r2SCAN+rVV10 run on Ag₃SbSe₂S₂ (C2), (001) face finished: surface energy γ = 0.39 J/m2
r²SCAN run on ScV₃O₉ (C2/c) finished: mass density = 2.66 g/cm^3, decomposition energy (negative if stable) = -3 meV per atom, E_coh = 6.14 eV/atom
r²SCAN run on CaSc₂F₈ (I-42m) finished: net spin moment = 0.00 μB per atom
HSE run on ferropseudobrookite (ferrous dititanate) finished: net spin moment = 0.00 μB per atom
r²SCAN run on K₃Ca₂SbO₆ (C2/m) finished: mass density = 3.80 g/cm^3, decomposition energy (negative if stable) = -31 meV per atom, E_coh = 4.46 eV/atom
r²SCAN run on strontium oxyorthosilicate (I4/mcm), (101) face finished: surface energy γ = 1.04 J/m2
r²SCAN run on chromium dinitride (P6₃/mmc), (0001) face, NM calculation finished: surface energy γ = 3.23 J/m2
r²SCAN run on Li₃Ca₂SbO₆ (C2/m) finished: theoretical bandgap = 3.98 eV
HSE run on C₂ONCl (P-1) finished: theoretical bandgap = 4.89 eV
r²SCAN run on ScAuPb (F-43m) finished: average volume per atom = 23.7 Å3/atom
r²SCAN run on Sc₃P₂ (Pnma) finished: average volume per atom = 18.9 Å3/atom
r²SCAN run on Ca₃AlN₃ (P2₁/c) finished: K0 = 103 GPa